crystal, system, method, remark, mean effective co-ordination number of beryllium, mean Be–ligand bond length [angstrom], mean Be Bader charge [e], mean change in the vectors of bonds distant from the dopant sites [angstrom]
"unsupported w-ZnO(10-10) film (P6_3mc, 6 cation layers)", "1 Be (on Zn) per 34 Å² 2×1 cell, clean faces, dopants in the first cation layer", r²SCAN+rVV10, not checked against measurements, 2.8, 1.576, 1.72, 0.01